Computed values

tetragonal Na$_5$CuO$_2$Te (P4/mmm), [100], [001] shear strain component = +1.2% / HSE / theoretical smallest valence-to-conduction band gap at the same k-point: 2.917 eV / hole effective mass (harmonic mean over directions): 0.840 m_e / strain energy: 0.086 meV/atom / τ$_{shear}$: 0.130 GPa
triclinic C$_6$H$_3$F$_5$O$_3$Se (P$\bar{1}$) / rVV10 / theoretical smallest valence-to-conduction band gap at the same k-point: 3.301 eV
C2Br3N (P21/c), at 1.5 GPa / HSE06+D3(BJ) / theoretical smallest valence-to-conduction band gap at the same k-point: 4.446 eV
trigonal lithium lanthanum arsenide (Li$_3$LaAs$_2$) (P$\bar{3}$m1) / GW (G0W0@HSE06) / theoretical smallest valence-to-conduction band gap at the same k-point: 1.505 eV / median ħω of optical transitions: 4.008 eV
cubic beryllium telluride (BeTe) (F$\bar{4}$3m), -0.8% isotropic strain within the (111) plane / B3PW91 / theoretical smallest valence-to-conduction band gap at the same k-point: 4.744 eV [measured: unstrained BeTe (zinc blende, F-43m): smallest direct gap = 4.1 eV (300 K, optical reflection)]
tetragonal Cu$_2$CaGeSe$_4$ (I$\bar{4}$2m) / SOGGA / theoretical smallest valence-to-conduction band gap at the same k-point: 0.765 eV
tetragonal strontium lead selenide (Sr$_4$PbSe$_5$) (I4/mmm) / GGA-PBEsol / theoretical smallest valence-to-conduction band gap at the same k-point: 1.217 eV
CdMg3S2Te2 (R3m) / vdW-DF-cx / theoretical smallest valence-to-conduction band gap at the same k-point: 0.938 eV
tetragonal Al$_4$C$_2$SSe (I$\bar{4}$) / HSE / theoretical smallest valence-to-conduction band gap at the same k-point: 2.295 eV / hole effective mass (harmonic mean over directions): 0.449 m_e
monoclinic C$_8$H$_6$S$_2$ (P2$_1$/c), [001], [010] shear strain component = +3.6% / vdW-DF2 / theoretical smallest valence-to-conduction band gap at the same k-point: 2.528 eV
trigonal beryllium cadmium mercury sulfide (BeCdHgS$_3$) (P3m1) / mTASK / theoretical smallest valence-to-conduction band gap at the same k-point: 2.133 eV
InS (P63/mmc) / GLLB-SC / theoretical smallest valence-to-conduction band gap at the same k-point: 1.920 eV [measured: InS (β, orthorhombic): smallest direct gap = 2.58 eV]